{"compound": "isolated Se⁰–I⁰ atom pair", "system": "lowest-energy spin-unrestricted solution found", "method": "scalar-relativistic r²SCAN", "net number of unpaired electrons at 1.3 Å": 1, "net number of unpaired electrons at 1.4 Å": 1, "net number of unpaired electrons at 1.5 Å": 1, "net number of unpaired electrons at 1.6 Å": 1, "net number of unpaired electrons at 1.8 Å": 1, "net number of unpaired electrons at 2 Å": 1}
{"compound": "isolated Ni⁰–Ru⁰ atom pair", "system": "lowest-energy spin-unrestricted solution found", "method": "scalar-relativistic r²SCAN", "net number of unpaired electrons at 1.5 Å": 2, "net number of unpaired electrons at 1.6 Å": 4, "net number of unpaired electrons at 1.8 Å": 4, "net number of unpaired electrons at 2 Å": 4}
{"compound": "an isolated pair of neutral Na atoms", "system": "lowest electronic state found, spin-unrestricted", "method": "scalar-relativistic r²SCAN", "net number of unpaired electrons at 0.125 Å": 2, "net number of unpaired electrons at 0.15 Å": 2, "net number of unpaired electrons at 0.2 Å": 2, "net number of unpaired electrons at 0.25 Å": 2, "net number of unpaired electrons at 0.3 Å": 2, "net number of unpaired electrons at 0.35 Å": 2}
{"compound": "isolated Sn⁰–Tl⁰ atom pair", "system": "lowest-energy spin-unrestricted solution found", "method": "scalar-relativistic LDA", "remark": "unlike r2SCAN's", "net number of unpaired electrons at 2.2 Å": 1}